DFT results

orthorhombic In2Ga3P4As (Imm2), under biaxial strain of +1.6% in the (010) plane
functional: PET-OMat-S+D3(BJ) (machine-learned potential)
volume per atom: 23 Å³/atom

PtNi3SiGe3 (Pm), -2.4% biaxial strain in the (001) plane
functional: DFT (PBEsol)
unit-cell parameter a: 5.213 Å
lattice constant b: 3.405 Å
c-axis length: 6.018 Å
crystallographic density Dx: 9.593 g/cm3
avg. NN distance rNN: 2.335 Å
shortest Pt nearest-neighbour distance: 2.339 Å